r2SCAN+rVV10 run on YScSe3 (R3c) finished: distance to the next valence band = 0.03 eV
r2SCAN meta-GGA run on Ca4AuN2 (Cmcm) finished: theoretical band gap with spin-orbit coupling = 0.00 eV
r2SCAN meta-GGA run on CaNa10Si12 (I-43m) finished: theoretical least direct gap = 1.26 eV
r2SCAN meta-GGA run on AlNi5 (P-62m) finished: electrons per atom (filled shells, Ni 3d) = 8.9, band centre from the Fermi level (filled shells, Ni 3d) = -2.09 eV, electrons per atom (filled shells, Al 3p) = 2.6, band centre from the Fermi level (filled shells, Al 3p) = -4.21 eV
r2SCAN meta-GGA run on InHf2B (R-3m) finished: interband ε2 (0.5 eV) = 22, interband ε2 (0.75 eV) = 30, interband ε2 (1 eV) = 19, interband ε2 (1.25 eV) = 14, interband ε2 (1.5 eV) = 15, interband ε2 (2 eV) = 15
r2SCAN with spin–orbit coupling run on C16H15F3N2S (P-1) finished: valence spin splitting = 0.00 meV, valence spin splitting coefficient α = 0.00 eV Å, conduction spin splitting = 0.00 meV, conduction spin splitting coefficient α = 0.00 eV Å
r2SCAN meta-GGA run on TaCrGaC (P63mc) finished: resistivity times mean free path along worst axis = 122 ×10⁻¹⁶ Ω m²
r2SCAN shifted to the HSE06 gap run on Be2NaF5 (C2) finished: onset of direct absorption at 1 per μm = 9.31 eV, theoretical onset above band gap = 0.18 eV, onset of direct absorption at 10 per μm = 10.46 eV, direct absorption at 589 nm = 0.00 per μm, efficiency of an ideal solar cell 0.5 μm thick by direct absorption = 0.0 %